Calculated properties

DFT (PBE) gives a freestanding sheet of SrBi$_2$O$_4$ (+1.5% equibiaxial in-plane strain) an ionization potential (IP) of 4.7 eV.
DFT (r2SCAN) gives a freestanding sheet of Hf$_2$Ti$_2$S$_4$TeSe$_3$ (uniaxial ε = -0.75% along the shortest lattice translation) (remark: doubtful) an ionization potential (IP) of 5.6 eV.
DFT (PBEsol) predicts that an atomically thin sheet of GeBiSbTe4 (uniaxially strained by +3% along a shortest lattice vector, transverse dimensions unchanged) (remark: doubtful) has an ionization potential (IP) of 4.7 eV.
DFT (r2SCAN) gives a freestanding sheet of PbBi$_2$Se$_4$ an ionization potential (IP) of 6.2 eV.
SCAN predicts that a freestanding sheet of GeBi$_2$Se$_4$ (remark: doubtful) has an ionization potential (IP) of 5.9 eV.
hybrid DFT (HSE06) predicts that a freestanding sheet of Zn$_2$PBr (remark: doubtful) has an ionization potential (IP) of 4.8 eV.
hybrid DFT (HSE06) gives a freestanding sheet of HfZrSe$_4$ (uniaxial ε = -1.5% along the shortest lattice translation) an ionization potential (IP) of 5.9 eV.
hybrid DFT (HSE06) gives a sheet of GeSnSe4 (on the lattice of ZrSnSe4) an ionization potential (IP) of 6.3 eV.
hybrid DFT (HSE06) gives a freestanding sheet of CdO an ionization potential (IP) of 4.9 eV.
r2SCAN+rVV10 predicts that a freestanding sheet of MoSSe (in-plane uniaxial ε = +1.5%, ⊥ shortest lattice translation) (remark: doubtful) has an ionization potential (IP) of 6.2 eV.
PBE+D3(BJ) predicts that a 2D form of ordered Cd0.5Mg0.5Cl2 has an ionization potential (IP) of 8.2 eV.
DFT (PBEsol) predicts that a freestanding sheet of TlBr has an ionization potential (IP) of 5.3 eV.